Calculations on the reaction 4/3 RuOF4(g) + 4/3 SiH4(g) → Ru(s) + 1/3 RuO4(g) + 4/3 SiF4(g) + 8/3 H2(g) with r²SCAN+rVV10//rev-vdW-DF2 (remark: this method missed its lab check, putting depositions too far uphill) yield an electronic contribution to the reaction energy of -11.48 eV, a ΔG at 200 °C with each gas at 1 bar of -12.24 eV, a ΔG at 300 °C with each gas at 1 bar of -12.39 eV and a ΔG at 400 °C with each gas at 1 bar of -12.54 eV.

Calculations on the reaction Ni(dmap)2(g) + 6 SiH2Cl2(g) → NiSi2(s) + 2 CH3N(CH3)CH2C(CH3)O(g) + 4 SiHCl3(g) + 5 H2(g) (dmap: 1-dimethylamino-2-propoxide) with RPBE//rev-vdW-DF2 (remark: this method missed its lab check, putting depositions too far uphill) yield an electronic contribution to the reaction energy of -0.81 eV, a ΔG at 200 °C with each gas at 1 bar of -3.87 eV, a ΔG at 300 °C with each gas at 1 bar of -4.41 eV and a ΔG at 400 °C with each gas at 1 bar of -4.96 eV.

Calculations on the reaction Ti(N(CH3)2)2Cl2(g) + 4 SiHCl3(g) → TiSi2(s) + 2 SiCl4(g) + 2 CH3NCH2(g) + 6 HCl(g) with RPBE//rev-vdW-DF2 (remark: this method missed its lab check, putting depositions too far uphill) yield an electronic contribution to the reaction energy of 7.09 eV, a ΔG at 200 °C with each gas at 1 bar of 3.70 eV, a ΔG at 300 °C with each gas at 1 bar of 3.08 eV and a ΔG at 400 °C with each gas at 1 bar of 2.46 eV.

Calculations on the reaction Rh(acac)3(g) + 3/2 SiH4(g) → Rh(s) + 3/2 SiH3OC(CH3)(CHC(CH3)(O))(g) + 3/2 Hacac(g) (Hacac: acetylacetone (enol), acac: acetylacetonate) with optB88-vdW//rev-vdW-DF2 (remark: this method missed its lab check, putting depositions too far uphill) yield an electronic contribution to the reaction energy of -0.80 eV, a ΔG at 200 °C with each gas at 1 bar of -1.46 eV, a ΔG at 300 °C with each gas at 1 bar of -1.62 eV and a ΔG at 400 °C with each gas at 1 bar of -1.77 eV.